Calculated properties

BiSbTe3 (No. 10), platinum interstitial defect, ordered alloy by hybrid DFT (HSE06) → distance from the Pt atom to its nearest neighbour, Sb (charge 0) 2.53 Å